Calculated properties

| formula | symmetry | case | theory | remark | formation energy [eV per atom] |
|---|---|---|---|---|---|
| Sn3PbO8 | Cmmm | - | SevenNet-0 (machine-learned potential) | - | -1.46 |
| TiPtSeS2Te | - | sheet | PBEsol | - | -0.73 |
| Ca2Br3Cl | Pm | - | MS2 | doubtful: it includes the strain energy of another functional's geometry | -2.32 |
| Cd5PbSe2S3Te | Cm | - | PBE | - | -0.55 |